Computed values

## a-Y0.65Zr0.19Hf0.1Ta0.06O1.7
r2SCAN+rVV10 results
remark: a learned potential made the glass
Cahill-Pohl minimum thermal conductivity at 300 K: 0.93 W/(m K)
Cahill-Pohl minimum thermal conductivity at high temperature: 1.0 W/(m K)
longitudinal speed of sound: 5.35 km/s
transverse speed of sound: 2.70 km/s

## amorphous silicon-boron-nitrogen-hydrogen (23 at.% Si, 42 at.% B, 12 at.% N and 23 at.% H, density 1.703 g/cm³)
r2SCAN+rVV10 results
remark: a learned potential made the glass; this method failed its lab check; its conductivities tend to be low
Allen-Feldman thermal conductivity (600 K): 0.619 W/(m K)

## a-La–O (40 at.% La and 60 at.% O), magnesium interstitial defect (Mg(i)), averaged over sites, EF − Ev = 0, μ(Mg) = E(hcp Mg) per atom
r2SCAN results
remark: the same calculation in HSE06 failed its lab check; a learned potential made the glass
formation energy (charge +2): -5.44 eV
formation energy (charge +1): -2.19 eV
formation energy (charge 0): 1.34 eV

## Ta0.73Ni0.27 metallic glass
r2SCAN results
remark: a learned potential made the glass; some cells are partly ordered
density: 15.1 g/cm³

## a-Si0.76P0.24O2.12
r2SCAN+rVV10 results
remark: a learned potential made the glass
harmonic heat capacity (500 K): 0.963 J/(g K)
harmonic heat capacity (600 K): 1.03 J/(g K)

## a-La0.53Hf0.47O1.73
r2SCAN+rVV10 results
remark: a learned potential made the glass
electronic dielectric constant: 4.17
static dielectric constant: 22.3

## a-In0.82Si0.18O1.59
r2SCAN+rVV10 results
remark: a learned potential made the glass
harmonic heat capacity (100 K): 0.175 J/(g K)
harmonic heat capacity (150 K): 0.253 J/(g K)
harmonic heat capacity (200 K): 0.312 J/(g K)
harmonic heat capacity (250 K): 0.357 J/(g K)
harmonic heat capacity (300 K): 0.390 J/(g K)
harmonic heat capacity (400 K): 0.434 J/(g K)

## a-Y–O (40 at.% Y and 60 at.% O), gadolinium substitutional on yttrium (Gd(Y))
HSE06 results
remark: this method failed its lab check; a learned potential made the glass; the carrier often lies away from the defect
standard deviation over sites of the transition level above valence band (0/-1): 0.19 eV

## amorphous Co74Zr14Fe12
r2SCAN results
remark: a learned potential made the glass; some cells are partly ordered
density: 8.34 g/cm³

## amorphous As22Si7Te71
HSE06 results
remark: a learned potential made the glass
theoretical gap without tail states: 1.317 eV

## a-In0.57Hf0.24Zn0.12Ga0.07O1.56
r2SCAN+rVV10 results
remark: a learned potential made the glass; this method failed its lab check; its conductivities tend to be low
Allen-Feldman thermal conductivity (600 K): 0.926 W/(m K)

## a-Sn0.77Zn0.23Ox
r2SCAN+rVV10 results
remark: a learned potential made the glass; this method failed its lab check; its conductivities tend to be low
Allen-Feldman thermal conductivity (600 K): 0.925 W/(m K)